DFT results

r2SCAN+rVV10 gives Ge3S2Se (Ima2) an enthalpy of formation of -0.20 eV per atom.
HISS predicts that the (110) surface of Sr2SnO4 (Cmce) (10.4 Å film) (remark: doubtful: it includes the strain energy of another functional's geometry) has a surface energy σ of 1.35 J m⁻².
LAK gives BrCl2IPdRb2 (Amm2) an E_mix (ref. Rb2PdCl3I and Rb2PdBr3I, both Amm2) of -3.685 meV per atom.
r2SCAN+D3(BJ)-ATM gives As substituting for Si in reidite (ZrSiO4) (I41/a) (1 in 4) a substitution energy E_sub of 6.75 eV.